DFT results

HSE06 with spin-orbit coupling where it matters, over all directions run on MgIn2GeN4 (space group I-42m, No. 121) finished: m_e* = 0.18 m₀